Computed values

Ti₂MnSe₆ (titanium manganese selenide) in C2/m, no. 12 by hybrid DFT (HSE06) → DOS within ~0.4 eV of EF 0.154 states/eV per atom, degree of spin polarisation around EF 65.60 %, maximum atom-resolved spin moment 3.660 μB
Ca2RuSi2 in C2/m, (010) surface, 8.5 Å film by r2SCAN+rVV10 → theoretical band gap Eg 0.0 eV